Simulation summary

Q: What does r2SCAN give for GdPt2Sn (space group P63/mmc, hexagonal)?
A: The imaginary part of the interband dielectric function at 3 eV is 10 and the imaginary part of the interband dielectric function at 5 eV is 9.5.

Q: What does r2SCAN give for TaZnGa (space group Amm2)?
A: The imaginary part of the interband dielectric function at 0.5 eV is 45, the imaginary part of the interband dielectric function at 0.75 eV is 38, the imaginary part of the interband dielectric function at 1 eV is 38, the imaginary part of the interband dielectric function at 1.25 eV is 31, the imaginary part of the interband dielectric function at 1.5 eV is 26 and the imaginary part of the interband dielectric function at 2 eV is 23.